Simulation summary

[r2SCAN] BaFePdAs₂ (space group P3m1): magnetic moment per atom = 0.00 μB/atom
[r2SCAN] NaNbO3 (space group Cmcm): magnetic moment per atom = 0.00 μB/atom